Simulation summary

We ran r²SCAN on the (100) facet of stishovite (silica) (8.5 Å slab) and found that its electron affinity is 3.44 eV. When SiO2 (amorphous) is measured, the electron affinity is 0.9 eV (300 K, approximate).
We ran GGA-PBE on Sn3GeO8 in Immm and found that its computed widest gap near the Fermi level is 1.110 eV and its computed gap between filled and empty levels is 1.110 eV.
When Ga2NP in R3m is calculated with GGA-PBE, the density of states within about 0.2 eV of the Fermi level is 0.078 states/eV per atom.
When lanthanum lutetium aluminum oxide (LaLuAl2O6) in Imm2 is calculated with GGA-PBEsol, the volume is 10.4 Å³ per atom.
We ran GGA-PBEsol on a two-dimensional crystal of WMoTe2Se2 and found that its mean distance to the nearest neighbour is 2.582 Å, its height between the outermost atoms is 3.763 Å, its lattice constant a is 6.739 Å, its lattice constant b is 6.739 Å, its mean distance from Te to its 3 nearest neighbours is 2.708 Å and its mean distance from Se to its 3 nearest neighbours is 2.524 Å.
We ran PBE+D3(BJ) on Sb4Te5Se in P1 and found that its lattice constant a is 4.231 Å, its lattice constant b is 7.328 Å and its lattice constant c is 10.17 Å.
We ran optB88-vdW on the neutral Ta vacancy (V_Ta) in alpha-tantalum hemicarbide in P-3m1 (27-site supercell) and found that its density of states within about 0.4 eV of the Fermi level is 0.387 states/eV per atom.
We ran GGA-PBEsol on Ta2Mo2CN3 in P3m1 and found that its lattice constant a is 2.903 Å and its lattice constant c is 11.42 Å.
We ran GGA-PBEsol on TaGe2Sb in R3m and found that its lattice constant a is 3.671 Å, its lattice constant c is 20.73 Å, its density is 9.221 g/cm³, its mean distance to the nearest neighbour is 2.635 Å and its shortest distance between two atoms is 2.543 Å.
When a neutral Mo vacancy in MoVS2Se2 in P3m1 (24-atom cell, from the pure elements) is calculated with rev-vdW-DF2, the defect formation energy is 5.57 eV.
When a neutral Ge interstitial in GeBiSbTe4 in R3m (28-atom cell) is calculated with r2SCAN+rVV10, the largest shift of a host atom is 0.357 Å.
We ran r²SCAN on cobalt nickel silicide (CoNi3Si4) in R3 and found that its density of states within about 0.4 eV of the Fermi level is 0.307 states/eV per atom.